PET-OMat-S (machine-learned potential) gives rhombohedral BGaO$_3$ [R$\bar{3}$c, No. 167] (on the lattice of InBO3) an elastic constant C11 of 44.28 GPa, an elastic constant C12 of 165.5 GPa, an elastic constant C13 of -6.21 GPa, an elastic constant C33 of 109.3 GPa and an elastic constant C44 of 4.58 GPa.